Relaxed structures from a DFT study of these cases:
- C on N's site with added H near the interface of Al2O3 on GaN(0001)
- C on N's site near the interface of Al2O3 on GaN(0001)

They can include metastable forms and reference structures, such as a clean host or a free molecule. Learned potentials proposed many of the starting structures, and made any amorphous part.

A periodic cell (Al52CGa75H4N74O79, net moment 1 μB), relaxed in HSE06:
285
Lattice="11.4785 0 0 -0.4415 11.47 0 -0.3313 -0.3754 23.6772" pbc="T T T"
N 7.865 5.497 0.042
N 0.798 10.089 0.033
N 8.742 2.455 0.115
N 2.532 3.999 0.064
N 10.951 4.781 0.11
N 6.543 0.175 0.236
N 0.339 1.685 0.196
N 4.756 6.263 0.157
N 1.69 7.059 0.234
N 6.967 8.555 0.153
N 3.912 9.372 0.175
N 10.049 7.83 0.287
N 9.16 10.887 0.284
Ga 5.163 1.485 0.674
Ga 2.161 2.194 0.7
Ga 7.357 3.738 0.674
Ga 4.311 4.471 0.745
Ga 2.55 10.627 0.739
Ga 10.478 3.007 0.769
Ga 1.225 5.235 0.774
Ga 9.582 6.001 0.799
Ga 6.558 6.75 0.769
Ga 3.49 7.577 0.792
Ga 0.35 8.354 0.819
Ga 5.673 9.83 0.824
Ga 10.971 11.334 0.8
Ga 8.305 0.73 0.853
Ga 8.691 9.081 0.885
N 5.187 1.447 2.666
N 2.114 2.2 2.671
N 10.502 2.968 2.72
N 7.396 3.731 2.676
N 4.304 4.496 2.711
N 1.224 5.244 2.701
N 6.534 6.789 2.732
N 3.458 7.573 2.715
N 2.545 10.624 2.706
N 10.961 11.369 2.744
N 8.294 0.691 2.779
N 9.617 6.015 2.752
N 0.363 8.329 2.751
N 8.734 9.087 2.811
N 5.658 9.859 2.76
Ga 3.434 0.939 3.341
Ga 5.637 3.224 3.331
Ga 4.759 6.283 3.349
Ga 6.511 0.19 3.366
Ga 0.356 1.696 3.357
Ga 8.727 2.486 3.369
Ga 2.541 3.98 3.354
Ga 10.948 4.746 3.38
Ga 7.844 5.502 3.358
Ga 1.699 7.023 3.356
Ga 10.079 7.8 3.387
Ga 6.963 8.57 3.401
Ga 3.876 9.358 3.362
Ga 0.804 10.102 3.401
Ga 9.185 10.883 3.398
N 6.522 0.197 5.316
N 3.423 0.946 5.302
N 0.343 1.69 5.318
N 8.727 2.467 5.326
N 5.631 3.241 5.295
N 2.525 3.981 5.318
N 10.906 4.717 5.337
N 7.84 5.524 5.312
N 4.741 6.31 5.31
C 1.672 7.01 5.313
N 10.085 7.803 5.346
N 6.975 8.592 5.347
N 3.895 9.398 5.318
N 9.188 10.88 5.349
N 0.791 10.111 5.351
Ga 5.184 1.46 5.947
Ga 7.398 3.742 5.95
Ga 4.293 4.516 5.925
Ga 11.39 -0.079 5.998
Ga 8.288 0.683 5.963
Ga 2.098 2.202 5.976
Ga 10.492 2.948 5.981
Ga 1.172 5.241 5.998
Ga 9.609 6.017 5.967
Ga 6.526 6.804 5.952
Ga 3.443 7.638 5.966
Ga 8.751 9.094 5.978
Ga 5.652 9.89 5.96
Ga 2.553 10.643 5.977
Ga 0.338 8.358 6.053
N 8.293 0.67 7.917
N 5.173 1.456 7.895
N 2.093 2.2 7.938
N 10.512 2.948 7.944
N 7.41 3.743 7.9
N 4.305 4.518 7.87
N 9.605 6.022 7.919
N 6.538 6.817 7.895
N 3.432 7.588 7.918
N 8.766 9.091 7.927
N 5.634 9.888 7.908
N 2.534 10.634 7.927
N -0.074 -0.094 7.954
N 1.203 5.248 7.982
N 0.34 8.325 7.981
Ga 8.732 2.454 8.541
Ga 5.629 3.242 8.501
Ga 2.565 3.978 8.548
Ga 4.766 6.303 8.492
Ga 6.976 8.62 8.517
Ga 6.511 0.209 8.556
Ga 3.422 0.938 8.586
Ga 0.346 1.673 8.634
Ga 10.895 4.744 8.59
Ga 7.839 5.53 8.557
Ga 1.678 7.049 8.572
Ga 10.056 7.785 8.6
Ga 3.866 9.376 8.552
Ga 0.795 10.097 8.633
Ga 9.194 10.881 8.581
N 5.628 3.261 10.427
N 4.782 6.322 10.415
N 6.989 8.672 10.448
N 6.486 0.253 10.502
N 3.397 0.932 10.541
N 8.737 2.46 10.476
N 2.599 3.979 10.51
N 7.811 5.537 10.52
N 10.066 7.754 10.55
N 3.853 9.383 10.489
N 9.218 10.889 10.528
N 0.343 1.64 10.632
N 10.869 4.746 10.563
N 1.698 7.031 10.562
N 0.805 10.025 10.592
Ga 1.22 5.219 11.005
Ga 10.47 2.931 11.148
Ga 7.388 3.723 11.05
Ga 4.374 4.56 11.074
Ga 6.511 6.875 11.07
Ga 3.49 7.591 11.084
Ga 8.773 9.113 11.097
Ga 5.633 9.928 11.064
Ga 8.28 0.677 11.168
Ga 5.147 1.528 11.164
Ga 2.121 2.219 11.21
Ga 2.541 10.621 11.218
Ga 9.53 6.022 11.279
Ga 0.34 8.238 11.255
Ga -0.511 11.275 11.303
H 8.321 0.639 12.708
O 1.091 5.034 12.838
O 6.592 7.395 12.833
O 4.803 1.938 12.936
O 7.312 3.376 12.873
O 4.759 4.777 12.923
O 3.89 7.512 12.885
O 9.08 8.968 12.925
O 5.338 9.998 12.879
O 1.835 2.464 13.05
O 10.389 3.007 13.083
O 9.032 6.139 13.139
O -0.243 10.714 13.099
O 2.561 10.844 13.103
O 0.228 7.857 13.166
Al 5.597 3.306 13.745
Al 8.148 7.679 13.666
Al 0.503 3.594 13.79
Al 5.303 8.384 13.806
Al 8.716 2.906 13.887
Al 4.031 6.078 13.915
Al 0.835 6.38 13.941
Al 4.171 10.889 13.94
Al 10.575 9.21 14.07
Al 1.13 11.144 14.315
Al 2.828 2.406 14.54
O 8.648 1.333 14.749
O -0.293 5.238 14.828
O 2.43 6.203 14.757
Al 9.335 5.742 14.918
O 6.972 8.623 14.853
O 5.523 0.474 15.012
O 4.117 3.584 15.006
O 4.259 9.42 14.975
O 5.088 6.866 15.056
O 9.641 7.628 15.106
O 0.412 0.789 15.177
O 3.031 0.756 15.234
O 6.652 2.979 15.223
O 8.968 4.024 15.181
O 0.709 9.631 15.238
O 9.446 10.252 15.216
Al 10.14 0.508 15.367
O 1.343 3.152 15.361
Al 7.017 1.174 15.586
O 7.526 5.945 15.666
Al 7.968 9.64 15.938
Al 6.503 7.326 16.123
Al 7.46 4.223 16.291
Al 4.493 0.843 16.501
Al 2.422 6.491 16.506
O 7.255 11.093 16.547
Al 0.619 1.975 16.638
Al -0.16 5.065 16.629
Al 4.345 3.956 16.733
Al 4.07 9.157 16.662
O 10.321 1.451 16.836
O 2.585 8.217 16.842
O 0.748 6.496 16.893
Al 0.973 9.095 16.89
O 9.731 5.825 16.96
Al 9.616 7.609 17.024
O 7.97 8.279 17.082
O 6.147 1.433 17.201
O 3.815 2.366 17.298
O 5.921 4.516 17.374
O 3.232 5.216 17.414
O 5.326 8.053 17.351
O 10.766 8.898 17.439
O -0.009 3.559 17.511
O 3.976 10.752 17.459
O 8.505 3.821 17.773
Al 9.555 2.458 18.028
Al 7.147 0.36 18.068
O 1.491 1.395 18.123
O 1.549 9.854 18.473
Al 9.063 5.356 18.697
O 8.493 1.179 18.752
Al 3.314 2.327 18.99
O 9.696 7.215 18.999
Al 5.07 7.682 19.067
Al 10.272 9.308 19.12
Al 1.529 -0.019 19.205
Al 5.894 4.641 19.202
O 5.906 10.793 19.245
O -0.634 11.022 19.318
Al 0.31 3.464 19.381
O 2.138 3.677 19.356
Al 2.928 5.323 19.373
O 4.649 6.015 19.421
O 3.742 8.815 19.423
O 8.682 10.12 19.366
Al 4.087 10.654 19.354
O 10.554 2.199 19.502
O 10.706 4.956 19.452
O 1.671 6.645 19.458
O 3.389 0.602 19.593
Al 1.937 8.448 19.649
Al 9.857 0.502 19.682
O 4.814 3.276 19.678
O 7.537 5.206 19.706
Al -0.2 6.664 19.813
O 6.492 8.103 19.943
Al 7.111 9.692 19.872
O 0.109 8.5 20.08
O 1.581 -0.28 21.136
O 0.537 3.623 21.305
O 3.05 5.135 21.297
O 3.976 10.625 21.315
O 9.316 0.629 21.414
O 6.731 2.09 21.353
O 3.407 2.282 21.539
O 5.81 4.773 21.529
O 2.037 8.655 21.466
Al 5.243 2.944 21.562
O 8.958 3.854 21.582
O 10.777 6.316 21.552
O 7.241 9.758 21.64
Al 3.164 0.455 21.675
Al 7.604 5.13 21.653
O 8.018 6.92 21.727
O 4.829 7.644 21.742
O 10.028 9.261 21.743
Al 0.477 9.595 21.764
Al 8.344 2.133 21.906
Al 2.238 3.641 21.852
Al 10.604 4.516 21.905
Al 6.631 8.069 21.892
Al 4.482 5.895 21.975
Al 3.664 9.008 21.999
Al 9.627 7.524 22.14
Al 8.766 10.475 22.142
H 6.249 -0.229 22.895
H -0.015 1.287 22.854
H 1.351 6.714 22.894
N 3.096 0.513 23.651
N 5.261 2.867 23.654

A periodic cell (Al52CGa75H4N74O79, charge -1), relaxed in HSE06:
285
Lattice="11.4785 0 0 -0.4415 11.47 0 -0.3313 -0.3754 23.6772" pbc="T T T"
N 7.865 5.499 0.036
N 0.795 10.095 0.024
N 8.744 2.458 0.114
N 2.53 4.002 0.067
N 10.954 4.785 0.114
N 6.962 8.557 0.146
N 6.542 0.175 0.235
N 0.338 1.69 0.194
N 4.753 6.265 0.157
N 1.686 7.064 0.23
N 3.907 9.371 0.175
N 10.043 7.833 0.275
N 9.158 10.889 0.277
Ga 5.161 1.485 0.679
Ga 2.159 2.197 0.708
Ga 7.358 3.741 0.679
Ga 2.546 10.627 0.745
Ga 10.479 3.012 0.777
Ga 4.311 4.474 0.754
Ga 1.228 5.245 0.793
Ga 9.583 6.007 0.804
Ga 6.556 6.752 0.774
Ga 3.482 7.575 0.81
Ga 0.344 8.358 0.823
Ga 5.667 9.829 0.831
Ga 10.969 11.338 0.803
Ga 8.303 0.731 0.856
Ga 8.688 9.082 0.885
N 5.186 1.447 2.664
N 2.116 2.201 2.672
N 10.502 2.975 2.722
N 7.397 3.733 2.674
N 4.308 4.494 2.71
N 1.228 5.251 2.71
N 9.619 6.019 2.749
N 6.536 6.789 2.728
N 3.452 7.568 2.723
N 0.348 8.343 2.734
N 2.542 10.622 2.704
N 10.954 11.378 2.738
N 8.29 0.695 2.778
N 8.724 9.094 2.802
N 5.651 9.859 2.761
Ga 3.431 0.933 3.347
Ga 5.638 3.223 3.337
Ga 6.508 0.187 3.371
Ga 0.355 1.7 3.363
Ga 8.729 2.489 3.374
Ga 2.543 3.984 3.367
Ga 10.956 4.756 3.394
Ga 7.848 5.506 3.364
Ga 4.759 6.284 3.365
Ga 1.675 7.045 3.419
Ga 10.072 7.81 3.397
Ga 6.959 8.571 3.408
Ga 3.868 9.348 3.379
Ga 0.795 10.104 3.408
Ga 9.182 10.885 3.401
N 6.522 0.189 5.319
N 3.427 0.926 5.304
N 0.344 1.695 5.319
N 8.735 2.468 5.328
N 5.644 3.225 5.296
N 2.546 3.951 5.321
N 10.93 4.726 5.342
N 7.861 5.516 5.314
N 4.793 6.287 5.314
C 1.666 7.04 5.35
N 10.038 7.822 5.342
N 6.965 8.594 5.349
N 3.889 9.371 5.325
N 0.772 10.131 5.347
N 9.18 10.887 5.348
Ga 5.184 1.449 5.946
Ga 7.407 3.742 5.948
Ga 4.307 4.509 5.92
Ga 6.541 6.795 5.949
Ga 11.39 -0.08 5.992
Ga 8.287 0.684 5.961
Ga 2.106 2.192 5.972
Ga 10.506 2.962 5.978
Ga 1.233 5.275 5.982
Ga 9.629 6.029 5.959
Ga 3.418 7.56 5.95
Ga 0.36 8.308 5.983
Ga 8.743 9.095 5.974
Ga 5.636 9.874 5.959
Ga 2.543 10.613 5.968
N 8.293 0.672 7.918
N 5.175 1.452 7.897
N 2.098 2.194 7.939
N 10.515 2.949 7.945
N 7.414 3.742 7.902
N 4.313 4.512 7.872
N 9.612 6.022 7.918
N 6.548 6.814 7.899
N 3.449 7.58 7.93
N 8.761 9.095 7.929
N 5.636 9.887 7.911
N 2.534 10.627 7.926
N -0.076 -0.09 7.954
N 1.214 5.24 7.991
N 0.335 8.327 7.967
Ga 8.736 2.455 8.535
Ga 5.633 3.238 8.498
Ga 2.57 3.976 8.541
Ga 4.773 6.301 8.488
Ga 1.678 7.056 8.542
Ga 6.977 8.618 8.512
Ga 3.866 9.364 8.539
Ga 6.512 0.204 8.551
Ga 3.422 0.927 8.578
Ga 0.349 1.672 8.625
Ga 10.908 4.747 8.576
Ga 7.849 5.53 8.551
Ga 10.067 7.792 8.582
Ga 0.789 10.085 8.611
Ga 9.195 10.881 8.574
N 5.632 3.257 10.43
N 4.787 6.316 10.419
N 6.99 8.669 10.449
N 6.489 0.251 10.503
N 3.4 0.928 10.541
N 8.739 2.459 10.476
N 2.604 3.974 10.512
N 7.816 5.534 10.52
N 10.066 7.754 10.544
N 3.855 9.382 10.488
N 9.218 10.889 10.527
N 0.345 1.64 10.631
N 10.871 4.745 10.56
N 1.699 7.031 10.556
N 0.805 10.026 10.585
Ga 7.391 3.722 11.045
Ga 1.224 5.22 10.989
Ga 10.473 2.933 11.137
Ga 4.377 4.556 11.069
Ga 6.515 6.872 11.063
Ga 3.49 7.587 11.07
Ga 8.775 9.111 11.085
Ga 5.633 9.925 11.055
Ga 8.282 0.676 11.163
Ga 5.149 1.524 11.159
Ga 2.124 2.217 11.202
Ga 0.343 8.237 11.237
Ga 2.541 10.617 11.207
Ga 9.534 6.022 11.266
Ga -0.508 11.274 11.291
H 8.323 0.646 12.704
O 1.091 5.031 12.83
O 6.59 7.389 12.831
O 4.809 1.929 12.938
O 7.313 3.378 12.874
O 4.754 4.771 12.927
O 3.889 7.512 12.88
O 9.078 8.969 12.921
O 5.342 9.996 12.877
O 1.838 2.46 13.049
O 10.39 3.005 13.082
O 9.032 6.14 13.136
O -0.244 10.713 13.094
O 2.562 10.846 13.102
O 0.226 7.859 13.163
Al 5.598 3.303 13.74
Al 8.147 7.678 13.655
Al 0.506 3.591 13.779
Al 5.301 8.381 13.796
Al 8.719 2.905 13.88
Al 4.028 6.079 13.908
Al 0.832 6.379 13.927
Al 4.175 10.887 13.931
Al 10.575 9.209 14.056
Al 1.13 11.145 14.305
Al 2.826 2.406 14.539
O 8.646 1.334 14.748
O -0.296 5.242 14.823
O 2.426 6.203 14.752
O 6.971 8.621 14.849
Al 9.333 5.742 14.91
O 5.519 0.47 15.013
O 4.116 3.576 15.009
O 4.257 9.418 14.97
O 5.084 6.863 15.054
O 9.64 7.627 15.105
O 0.409 0.792 15.164
O 3.024 0.761 15.24
O 6.648 2.978 15.224
O 8.967 4.023 15.177
O 0.71 9.637 15.236
O 9.445 10.249 15.211
Al 10.138 0.505 15.357
O 1.339 3.154 15.358
Al 7.013 1.173 15.582
O 7.523 5.942 15.667
Al 7.968 9.637 15.931
Al 6.5 7.325 16.117
Al 7.46 4.221 16.288
Al 4.488 0.842 16.5
Al 2.418 6.486 16.501
O 7.253 11.09 16.541
Al 0.616 1.968 16.629
Al -0.165 5.057 16.622
Al 4.347 3.953 16.733
Al 4.066 9.154 16.657
O 10.32 1.438 16.831
O 2.578 8.215 16.836
O 0.75 6.477 16.905
Al 0.973 9.105 16.887
O 9.728 5.824 16.955
Al 9.615 7.608 17.018
O 7.969 8.278 17.078
O 6.146 1.429 17.199
O 3.817 2.365 17.305
O 5.324 8.052 17.345
O 5.923 4.512 17.377
O 3.236 5.216 17.408
O 10.767 8.896 17.436
O -0.026 3.547 17.503
O 3.973 10.749 17.454
O 8.507 3.818 17.768
Al 9.566 2.459 18.019
Al 7.15 0.358 18.063
O 1.481 1.386 18.11
O 1.549 9.856 18.47
O 8.495 1.182 18.744
Al 9.064 5.355 18.692
Al 3.328 2.333 19.002
O 9.695 7.217 18.994
Al 5.067 7.682 19.062
Al 10.268 9.304 19.119
Al 1.526 -0.017 19.201
Al 5.897 4.643 19.206
O 5.904 10.795 19.241
O 2.137 3.677 19.34
O -0.637 11.018 19.317
Al 0.311 3.465 19.377
O 10.712 4.959 19.434
Al 2.929 5.323 19.37
O 4.649 6.014 19.413
O 3.739 8.815 19.412
O 8.676 10.12 19.35
Al 4.084 10.653 19.351
O 10.558 2.197 19.5
O 1.675 6.645 19.458
O 3.389 0.604 19.586
Al 1.936 8.449 19.646
Al 9.855 0.502 19.677
O 4.818 3.278 19.681
O 7.541 5.205 19.703
Al -0.199 6.663 19.806
O 6.489 8.104 19.936
Al 7.109 9.692 19.867
O 0.11 8.497 20.072
O 1.58 -0.276 21.128
O 6.735 2.099 21.348
O 0.539 3.631 21.299
O 3.053 5.131 21.292
O 3.971 10.624 21.31
O 9.312 0.629 21.407
O 3.402 2.283 21.53
O 5.81 4.779 21.523
O 10.771 6.314 21.541
O 2.036 8.66 21.459
Al 5.246 2.948 21.574
O 8.964 3.856 21.578
O 7.241 9.759 21.632
Al 3.161 0.455 21.681
Al 7.606 5.132 21.659
O 8.015 6.923 21.717
O 4.824 7.645 21.733
O 10.024 9.263 21.726
Al 0.475 9.6 21.765
Al 8.346 2.137 21.909
Al 2.237 3.644 21.864
Al 10.607 4.518 21.917
Al 6.627 8.071 21.893
Al 4.48 5.897 21.981
Al 3.66 9.008 22.005
Al 9.624 7.525 22.134
Al 8.764 10.477 22.141
H 6.247 -0.231 22.894
H -0.015 1.294 22.853
H 1.351 6.715 22.89
N 3.095 0.514 23.648
N 5.26 2.868 23.648

A periodic cell (Al52CGa75H4N74O79, charge +2, net moment 1 μB), relaxed in HSE06:
285
Lattice="11.4785 0 0 -0.4415 11.47 0 -0.3313 -0.3754 23.6772" pbc="T T T"
N 7.863 5.502 0.049
N 0.796 10.097 0.041
N 8.742 2.465 0.117
N 2.527 4.012 0.076
N 10.955 4.793 0.124
N 6.542 0.183 0.232
N 0.337 1.696 0.196
N 4.754 6.269 0.166
N 6.966 8.56 0.155
N 3.909 9.379 0.176
N 1.688 7.071 0.264
N 10.045 7.837 0.299
N 9.156 10.897 0.282
Ga 5.16 1.492 0.662
Ga 2.16 2.202 0.69
Ga 7.353 3.743 0.664
Ga 4.312 4.474 0.738
Ga 2.548 10.637 0.726
Ga 8.302 0.739 0.841
Ga 10.475 3.016 0.762
Ga 1.225 5.244 0.776
Ga 9.576 6.007 0.793
Ga 6.561 6.756 0.758
Ga 3.501 7.589 0.778
Ga 0.338 8.371 0.807
Ga 5.674 9.84 0.807
Ga 10.965 11.347 0.787
Ga 8.685 9.094 0.874
N 5.185 1.449 2.665
N 2.11 2.211 2.674
N 10.505 2.979 2.722
N 7.396 3.733 2.678
N 4.303 4.497 2.714
N 6.537 6.793 2.729
N 3.466 7.583 2.734
N 2.542 10.631 2.704
N 10.955 11.381 2.74
N 8.293 0.697 2.775
N 1.23 5.275 2.757
N 9.617 6.018 2.756
N 0.355 8.343 2.771
N 8.73 9.095 2.807
N 5.66 9.866 2.753
Ga 3.434 0.946 3.33
Ga 5.64 3.221 3.321
Ga 7.842 5.5 3.348
Ga 4.775 6.272 3.333
Ga 1.706 7.074 3.264
Ga 3.885 9.383 3.346
Ga 6.513 0.197 3.353
Ga 0.353 1.704 3.35
Ga 8.727 2.489 3.361
Ga 2.552 3.976 3.359
Ga 10.935 4.75 3.389
Ga 10.055 7.802 3.372
Ga 6.96 8.574 3.387
Ga 0.8 10.13 3.387
Ga 9.181 10.89 3.387
N 6.52 0.193 5.31
N 3.42 0.938 5.298
N 0.342 1.689 5.318
N 8.726 2.463 5.324
N 5.632 3.231 5.291
N 2.528 3.97 5.325
N 10.906 4.713 5.346
N 7.843 5.514 5.309
N 4.759 6.289 5.297
N 10.057 7.797 5.335
N 6.965 8.587 5.34
N 3.89 9.393 5.307
N 0.785 10.113 5.342
N 9.184 10.878 5.345
C 1.669 6.976 5.378
Ga 5.182 1.454 5.941
Ga 7.396 3.735 5.947
Ga 4.3 4.499 5.925
Ga 6.54 6.796 5.947
Ga 3.519 7.627 5.934
Ga 11.377 -0.069 5.997
Ga 8.283 0.683 5.958
Ga 2.097 2.187 5.979
Ga 10.484 2.939 5.985
Ga 1.165 5.182 6.034
Ga 9.6 6.007 5.972
Ga 0.257 8.403 6.027
Ga 8.727 9.101 5.974
Ga 5.653 9.892 5.953
Ga 2.55 10.639 5.973
N 8.292 0.657 7.912
N 5.171 1.443 7.888
N 2.091 2.186 7.939
N 10.512 2.935 7.946
N 7.411 3.731 7.897
N 4.304 4.503 7.867
N 9.603 6.008 7.919
N 6.536 6.807 7.888
N 3.417 7.567 7.878
N 0.342 8.304 7.945
N 8.764 9.079 7.92
N 5.629 9.873 7.898
N 2.529 10.622 7.918
N -0.074 -0.107 7.95
N 1.2 5.226 7.992
Ga 8.732 2.44 8.548
Ga 5.634 3.225 8.503
Ga 4.769 6.282 8.489
Ga 6.974 8.607 8.521
Ga 3.862 9.363 8.542
Ga 6.51 0.195 8.555
Ga 3.425 0.923 8.59
Ga 0.346 1.659 8.648
Ga 2.573 3.957 8.564
Ga 10.887 4.726 8.608
Ga 7.837 5.516 8.566
Ga 1.672 7.029 8.578
Ga 10.049 7.768 8.603
Ga 0.796 10.085 8.632
Ga 9.193 10.869 8.586
N 5.63 3.25 10.421
N 4.779 6.313 10.404
N 6.986 8.664 10.443
N 6.487 0.241 10.493
N 3.397 0.916 10.536
N 8.74 2.443 10.478
N 2.602 3.966 10.513
N 7.81 5.528 10.519
N 1.696 7.02 10.548
N 10.068 7.743 10.542
N 3.849 9.366 10.47
N 9.223 10.874 10.525
N 0.345 1.626 10.633
N 10.867 4.735 10.567
N 0.802 10.005 10.58
Ga 1.218 5.208 11.019
Ga 7.387 3.715 11.058
Ga 4.375 4.55 11.086
Ga 6.506 6.869 11.084
Ga 3.485 7.581 11.094
Ga 8.767 9.105 11.11
Ga 5.625 9.921 11.073
Ga 8.274 0.668 11.177
Ga 5.145 1.52 11.17
Ga 2.122 2.207 11.225
Ga 10.469 2.92 11.17
Ga 2.536 10.607 11.225
Ga 9.526 6.014 11.3
Ga 0.335 8.226 11.273
Ga -0.512 11.266 11.32
H 8.324 0.587 12.714
O 1.097 5.033 12.841
O 6.594 7.403 12.832
O 4.796 1.937 12.929
O 7.316 3.358 12.867
O 4.777 4.777 12.916
O 3.895 7.507 12.879
O 9.085 8.956 12.923
O 5.316 10.006 12.874
O 1.835 2.459 13.049
O 10.39 3.006 13.087
O 9.033 6.134 13.14
O -0.241 10.704 13.097
O 2.551 10.827 13.091
O 0.232 7.843 13.158
Al 8.148 7.676 13.683
Al 5.601 3.296 13.754
Al 0.505 3.597 13.806
Al 5.301 8.397 13.818
Al 8.713 2.909 13.905
Al 4.046 6.075 13.917
Al 0.847 6.378 13.957
Al 4.152 10.91 13.956
Al 10.574 9.199 14.092
Al 1.132 11.125 14.328
Al 2.836 2.391 14.538
O 8.661 1.326 14.739
O -0.28 5.228 14.832
O 2.448 6.194 14.752
Al 9.345 5.743 14.93
O 6.972 8.633 14.851
O 5.543 0.483 15.007
O 4.127 3.577 14.995
O 4.258 9.432 14.977
O 5.094 6.876 15.055
O 9.643 7.631 15.101
O 3.063 0.726 15.201
O 0.431 0.771 15.202
O 6.673 2.98 15.215
O 8.974 4.031 15.187
O 0.702 9.6 15.23
O 9.447 10.256 15.215
Al 10.153 0.511 15.38
O 1.361 3.136 15.357
Al 7.035 1.173 15.59
O 7.534 5.957 15.661
Al 7.969 9.649 15.94
Al 6.507 7.335 16.13
Al 7.461 4.233 16.29
Al 4.516 0.845 16.502
Al 2.443 6.505 16.499
Al -0.139 5.1 16.64
O 7.266 11.104 16.555
Al 0.628 1.996 16.65
Al 4.338 3.958 16.726
Al 4.081 9.171 16.668
O 10.327 1.496 16.827
O 0.751 6.565 16.837
O 2.609 8.223 16.845
Al 0.969 9.045 16.885
O 9.742 5.833 16.96
Al 9.609 7.614 17.034
O 7.966 8.285 17.082
O 6.157 1.445 17.2
O 3.812 2.363 17.278
O 5.915 4.524 17.361
O 3.218 5.212 17.411
O 5.331 8.061 17.355
O 10.754 8.906 17.439
O 0.041 3.598 17.517
O 3.986 10.763 17.467
O 8.503 3.835 17.775
Al 9.536 2.463 18.034
Al 7.145 0.367 18.075
O 1.513 1.414 18.136
O 1.542 9.843 18.466
Al 9.06 5.364 18.705
O 8.494 1.182 18.758
Al 3.281 2.319 18.962
O 9.69 7.212 19.003
Al 5.069 7.687 19.069
Al 10.28 9.33 19.113
Al 1.536 -0.024 19.199
Al 5.885 4.641 19.187
O 5.91 10.799 19.253
O -0.629 11.041 19.306
Al 0.309 3.477 19.384
O 2.138 3.683 19.38
Al 2.922 5.329 19.375
O 4.643 6.019 19.422
O 1.657 6.649 19.445
O 3.743 8.821 19.441
O 8.69 10.128 19.388
Al 4.094 10.66 19.362
O 10.552 2.214 19.494
O 10.698 4.962 19.476
O 3.388 0.605 19.604
Al 1.934 8.451 19.649
Al 9.863 0.515 19.687
O 4.802 3.279 19.668
O 7.526 5.206 19.708
Al -0.208 6.675 19.825
O 6.491 8.106 19.948
Al 7.114 9.695 19.874
O 0.101 8.511 20.087
O 1.58 -0.282 21.137
O 0.531 3.622 21.319
O 3.038 5.152 21.307
O 3.978 10.633 21.326
O 9.323 0.642 21.42
O 6.728 2.098 21.36
Al 5.235 2.949 21.539
O 5.802 4.774 21.541
O 2.031 8.648 21.473
O 3.409 2.29 21.56
O 8.956 3.864 21.593
Al 7.597 5.133 21.638
O 10.783 6.329 21.571
O 7.24 9.762 21.646
Al 3.162 0.462 21.663
O 8.017 6.921 21.736
Al 2.236 3.648 21.843
O 4.829 7.647 21.753
O 10.03 9.267 21.763
Al 0.473 9.596 21.756
Al 8.343 2.142 21.901
Al 10.603 4.527 21.899
Al 6.63 8.073 21.884
Al 4.48 5.9 21.971
Al 3.662 9.011 21.986
Al 9.623 7.532 22.142
Al 8.764 10.483 22.133
H 6.246 -0.218 22.89
H -0.018 1.302 22.854
H 1.347 6.72 22.922
N 3.092 0.521 23.653
N 5.26 2.872 23.662
